DFT results

* Zn-doped Ge (Fd-3m, 3.12 at.% substitutional Zn, 1.4×10²¹ cm⁻³), periodically repeated neutral dopants, lattice constants fixed at the undoped r2SCAN values, no SOC, L-point conduction band edge: r2SCAN (remark: the same calculation in HSE06 missed its lab check; the mass is rough, as the band is strongly mixed) hole conductivity effective mass 0.364 m0, plasma energy E_p without background dielectric screening 3.22 eV
* amorphous In-Zn oxide (In:Zn = 2:1), In atom (neighbours O at 2.02, 2.10 and 2.30 Å; H at 1.90 Å; nearest metal In at 3.06 Å; 1.77 Å from the defect) at an O vacancy holding one H (charge 0; as H on metal; the missing O was bonded to 3 In; nearest metals In at 1.8 Å, In at 2.3 Å, In at 2.3 Å, Zn at 3.1 Å and In at 3.5 Å): LAK on r²SCAN geometries (remark: not checked against measurements; a learned potential made the glass; it may ionize in a larger cell; the isotropic part lacks core polarization; this form is never the stable one in HSE06) Fermi contact term for ¹¹⁵In 792 MHz, principal ¹¹⁵In hyperfine coupling constant of least magnitude 723 MHz, second-strongest principal hyperfine coupling to the indium-115 nucleus 734 MHz, strongest principal hyperfine coupling to the indium-115 nucleus 920 MHz
* interstitial H near the interface of ZrO2/SiO2 on Si(001), 1.4 Å into the amorphous ZrO2 from interface 3, the second interface of SiO2 with ZrO2, bonded to 1 O at charge +1, bonded to 2 Zr at charge -1: HSE06 (remark: one site in one model; the H stays a proton, with its electrons on the stack's own atoms; this method missed its lab check) isotropic 91Zr hyperfine splitting constant of the atom bearing the most spin density, in the 0 charge state 4.3 MHz
* amorphous In-Zn oxide (In:Zn = 1:3), O atom (bonded to 1 In and 3 Zn; 3.09 Å from the defect) at interstitial H (charge +1; as a hydroxyl; nearest metals Zn at 2.4 Å, Zn at 2.4 Å, Zn at 2.6 Å, In at 2.6 Å and In at 2.9 Å): r2SCAN (remark: such values missed their lab check; a learned potential made the glass; the sign means little, as η is near 1) NQCC C_Q for ¹⁷O 1.54 MHz, EFG asymmetry parameter η 0.93